Calculated properties

According to the study of doping limits (r2SCAN, against HSE06's band edges), arsenic pentoxide [P2₁2₁2₁, No. 19] has an n-type doping limit (E_CBM − E_F) of -1.05 eV and a VBM-referenced Fermi energy at the hole-doping limit of 1.46 eV.
At the the study of doping limits (r2SCAN+rVV10, against HSE06's band edges) level, NdH₂Cl [R3̄m, No. 166] shows an n-type doping limit (E_CBM − E_F) of 0.14 eV, a VBM-referenced Fermi energy at the hole-doping limit of 0.63 eV and a doping limit (lesser of n-type and p-type) of 0.14 eV.
According to the study of doping limits (r2SCAN+rVV10, against HSE06's band edges), CdIn₃AsTe₄ [P1, No. 1] has an n-type doping limit (E_CBM − E_F) of 0.04 eV and a VBM-referenced Fermi energy at the hole-doping limit of 0.64 eV.
At the the study of doping limits (r2SCAN, against HSE06's band edges) level, In7AlSb8 [F-43m] shows an n-type doping limit (E_CBM − E_F) of -0.71 eV.
According to the study of doping limits (r2SCAN, against HSE06's band edges), Y₃AlO₆ [Cmc2₁, No. 36] has an n-type doping limit (E_CBM − E_F) of 0.51 eV and a VBM-referenced Fermi energy at the hole-doping limit of 0.90 eV.
At the the study of doping limits (r2SCAN+rVV10, against HSE06's band edges) level, CdZnTe2 [I-42d] shows an n-type doping limit (E_CBM − E_F) of 0.09 eV and a VBM-referenced Fermi energy at the hole-doping limit of -0.45 eV.
According to the study of doping limits (r2SCAN, against HSE06's band edges), YBi2O4Cl [P4/mmm] has an n-type doping limit (E_CBM − E_F) of -0.77 eV and a VBM-referenced Fermi energy at the hole-doping limit of 0.94 eV.
At the the study of doping limits (r2SCAN, against HSE06's band edges) level, Mg₂CdO₃ [P3̄m1, No. 164] shows an n-type doping limit (E_CBM − E_F) of 0.36 eV and a VBM-referenced Fermi energy at the hole-doping limit of 0.65 eV.